Calculated properties

bilayer of GaSe-type Ga2SSe (S-Ga-Ga-Se from the bottom) on GaS in AbbA BaaB stacking, sites labeled bottom to top, uppercase for anions and lowercase for cations, strained to the same lattice parameter
functional: rev-vdW-DF2 with spin-orbit coupling
remark: not checked against measurements
valence band maximum relative to the vacuum above (at 0.14 of the way from Γ to K): -5.832 eV
share of the valence band maximum on layer 1 from the bottom: 49 %
share of the valence band maximum on layer 2 from the bottom: 51 %
conduction band minimum relative to the vacuum above (at Γ): -3.990 eV
share of the conduction band minimum on layer 1 from the bottom: 70 %
share of the conduction band minimum on layer 2 from the bottom: 30 %

a parallel bilayer of CdI2 in AbC BcA stacking, sites lettered from the bottom, anions in capitals
functional: optB86b-vdW
remark: not checked against measurements
valence band maximum relative to the vacuum above: -6.357 eV
conduction band minimum relative to the vacuum above: -4.217 eV

an antiparallel bilayer of CdI2-type ZnBr2 on GaSe in AbbA BaC stacking, sites lettered from the bottom, anions in capitals, strained to a common lattice
functional: r²SCAN+rVV10
remark: not checked against measurements
valence band maximum relative to the vacuum above (at 0.21 of the way from Γ to K): -5.969 eV
share of the valence band maximum on layer 1 from the bottom: 96 %
share of the valence band maximum on layer 2 from the bottom: 4 %
conduction band minimum relative to the vacuum above (at M): -3.533 eV
share of the conduction band minimum on layer 1 from the bottom: 51 %
share of the conduction band minimum on layer 2 from the bottom: 49 %

an antiparallel bilayer of MgCl2 on SnS2 in AbC AcB stacking, sites lettered from the bottom, anions in capitals, strained to a common lattice
functional: optB86b-vdW
remark: not checked against measurements
valence band maximum relative to the vacuum above: -6.769 eV
conduction band minimum relative to the vacuum above: -5.260 eV

PtSSe on SnS2 with the Se plane at the interface (Se-Pt-S upward), AbC BcA stacking, sites labeled bottom to top, uppercase for anions and lowercase for cations, strained to the same lattice parameter
functional: rev-vdW-DF2
remark: not checked against measurements
valence band maximum relative to the vacuum above: -6.540 eV
conduction band minimum relative to the vacuum above: -6.085 eV

ML HfSe2/ML Al2Se3 vdW heterostructure (Al2Se3 in the polar α-In2Se3 phase), 1×1 HfSe2 overlayer on the sixfold side of a 1×1 polar layer strained to match it, polarization directed away from the overlayer
functional: HSE06 on r²SCAN+rVV10 geometries
remark: not checked against measurements
valence band maximum relative to the vacuum above (at Γ): -6.107 eV
share of the valence band maximum on layer 1 from the bottom: 0.00 %
share of the valence band maximum on layer 2 from the bottom: 100 %
conduction band minimum relative to the vacuum above (at M): -4.862 eV
share of the conduction band minimum on layer 1 from the bottom: 12 %
share of the conduction band minimum on layer 2 from the bottom: 88 %

a bilayer of SnSSe (Se-Sn-S from the bottom) on GaSe in AbbA CaB stacking, sites lettered from the bottom, anions in capitals, strained to a common lattice
functional: rev-vdW-DF2
remark: not checked against measurements
valence band maximum relative to the vacuum above: -6.243 eV
conduction band minimum relative to the vacuum above: -5.704 eV

a bilayer of ZrSSe (Se-Zr-S from the bottom) on ZrSSe (S-Zr-Se from the bottom) in AbC AcB stacking, sites lettered from the bottom, anions in capitals
functional: DFT (LDA)
remark: not checked against measurements
valence band maximum relative to the vacuum above: -5.760 eV
conduction band minimum relative to the vacuum above: -5.398 eV

bilayer of WSiGeN4 (N-Si-N-W-N-Ge-N from the bottom) on WSi2N4 in AbBcBbA CbBaBbC stacking, sites labeled bottom to top, uppercase for anions and lowercase for cations, strained to the same lattice parameter
functional: r²SCAN+rVV10
remark: not checked against measurements
valence band maximum relative to the vacuum above (at Γ): -5.651 eV
share of the valence band maximum on layer 1 from the bottom: 52 %
share of the valence band maximum on layer 2 from the bottom: 48 %
conduction band minimum relative to the vacuum above (at K): -3.655 eV
share of the conduction band minimum on layer 1 from the bottom: 0.00 %
share of the conduction band minimum on layer 2 from the bottom: 100 %

a bilayer of GaSe-type Ga2SSe (Se-Ga-Ga-S from the bottom) on GaSe-type Ga2SSe (S-Ga-Ga-Se from the bottom) in AbbA CbbC stacking, sites lettered from the bottom, anions in capitals
functional: r²SCAN+rVV10
remark: not checked against measurements
valence band maximum relative to the vacuum above (at 0.17 of the way from Γ to K): -6.066 eV
share of the valence band maximum on layer 1 from the bottom: 50 %
share of the valence band maximum on layer 2 from the bottom: 50 %
conduction band minimum relative to the vacuum above (at M): -3.874 eV
share of the conduction band minimum on layer 1 from the bottom: 50 %
share of the conduction band minimum on layer 2 from the bottom: 50 %

bilayer of MoSiGeN4 (N-Si-N-Mo-N-Ge-N from the bottom) on MoSiGeN4 (N-Ge-N-Mo-N-Si-N from the bottom) in AbBcBbA CbBaBbC stacking, stacking sequence read from the bottom up, capital letters denote anions
functional: rev-vdW-DF2
remark: not checked against measurements
valence band maximum relative to the vacuum above: -5.919 eV
conduction band minimum relative to the vacuum above: -4.587 eV

4-layer GaSe with stacking sequence AbbA-BccB-CaaC-BccB, stacking sequence read from the bottom up, capital letters denote anions
functional: DFT (LDA)
remark: not checked against measurements
valence band maximum relative to the vacuum above: -5.317 eV
conduction band minimum relative to the vacuum above: -4.134 eV

a parallel bilayer of CdI2-type ZnCl2 on GaS in AbbA BcA stacking, sites lettered from the bottom, anions in capitals, strained to a common lattice
functional: HSE06 on r²SCAN+rVV10 geometries
remark: not checked against measurements
valence band maximum relative to the vacuum above (at 0.27 of the way from Γ to K): -6.740 eV
share of the valence band maximum on layer 1 from the bottom: 97 %
share of the valence band maximum on layer 2 from the bottom: 3 %
conduction band minimum relative to the vacuum above (at M): -3.477 eV
share of the conduction band minimum on layer 1 from the bottom: 97 %
share of the conduction band minimum on layer 2 from the bottom: 3 %

a parallel bilayer of CdCl2 on HfSe2 in AbC AbC stacking, sites lettered from the bottom, anions in capitals, strained to a common lattice
functional: rev-vdW-DF2 with spin-orbit coupling
remark: not checked against measurements
valence band maximum relative to the vacuum above (at Γ): -5.505 eV
share of the valence band maximum on layer 1 from the bottom: 100 %
share of the valence band maximum on layer 2 from the bottom: 0.00 %
conduction band minimum relative to the vacuum above (at M): -5.093 eV
share of the conduction band minimum on layer 1 from the bottom: 99 %
share of the conduction band minimum on layer 2 from the bottom: 1 %

bilayer of GaSe-type Ga2SSe (S-Ga-Ga-Se from the bottom) on GaSe in AbbA CbbC stacking, sites labeled bottom to top, uppercase for anions and lowercase for cations, strained to the same lattice parameter
functional: rev-vdW-DF2
remark: not checked against measurements
valence band maximum relative to the vacuum above: -5.572 eV
conduction band minimum relative to the vacuum above: -4.210 eV

an NbOI2-type monolayer of TaOClI (Cl above, I below), relaxed from a polar start
functional: r²SCAN+rVV10
remark: not checked against measurements; it has no polar well
valence band maximum relative to the vacuum above (at X): -6.080 eV
conduction band minimum relative to the vacuum above (at Y): -4.931 eV